{"formula": "slab model of the tetragonal Hf₀.₅Zr₀.₅O₂ (100) surface (P42/nmc, free-standing, 8 cation layers)", "case": "indexed on a 3.6 × 3.6 × 5.2 Å cell, Hf and Zr in alternate planes, with 5 H2O taken up on each face per 37 Å² cell", "xc": "LDA on r²SCAN+rVV10 geometries", "remark": "the same calculation in r2SCAN+rVV10 missed its lab check; rough, as the bare film leaves this phase", "integral adsorption energy per H₂O, starting from the uncovered film (negative for exothermic uptake) [eV]": -1.331}
{"formula": "freestanding HfO₂ membrane with (001) faces and 6 cation layers, derived from the polar oIII polymorph (Pca2_1)", "case": "polar axis c, in-plane lattice relaxed, with areas as cut, with 1 × (OH⁻ added on the positive face and H⁺ added on the negative face) per 26 Å² cell", "xc": "PBEsol on r²SCAN+rVV10 geometries", "remark": "not checked against measurements; rough, as the bare film leaves this phase", "ΔE_rxn per pair of charges added to the faces (clean-slab reference, H₂O consumed, exothermic if negative) [eV]": -0.233}
{"formula": "freestanding ZrO₂ membrane with (001) faces and 3 cation layers, derived from the polar oIII polymorph (Pca2_1)", "case": "polar axis c, with 2 H2O taken up on each face and 1 × (H⁺ taken off on the positive face and H⁺ added on the negative face) per 27 Å² cell", "xc": "LDA on r²SCAN+rVV10 geometries", "remark": "not checked against measurements; rough, as the bare film leaves this phase", "H₂O adsorption energy per cell relative to the bare film (negative = favorable) [eV]": -7.606}